Calculated properties

We ran r2SCAN on In6P4SbAs [C222] and found that its volume per atom is 27.6 Å3/atom.

When tetragonal AlInIr₂Ti₂Mg₂ [P4̄m2] ((001)-plane biaxial strain: +0.5%) is calculated with GW (G0W0 from PBEsol), the computed lowest direct bandgap is 1.342 eV and the optical transition energy (median) is 2.945 eV.

When monoclinic PbSr₂B₃P₃O₁₅ [C2] (ε = +3% along [100], all other strain components zero) is calculated with PET-OMat-S (machine-learned potential), the E(ε) − E(0) is 4.457 meV/atom and the σ (uniaxial, tension positive) is 3.716 GPa.

When rhombohedral TaRbI₆ [R3̄m] is calculated with AM05, the computed lowest direct bandgap is 1.270 eV.